We ran VASP (PBEsol with hybrid band edges) on Al-doped 4H-SiC (10^19.55 cm⁻³) grown at 1200 °C with an anion share of 0.9 and found that its log₁₀ of the valence-band hole concentration in cm⁻³ is 16.66, its acceptor energy level is 0.354 eV, its log₁₀(compensating charge density/cm⁻³) is 17.65 and its supersaturation in energy terms is 0.526 eV.
We ran r²SCAN on double perovskite AlCa2NbO6 and found that its formation energy is -3.3 eV per atom.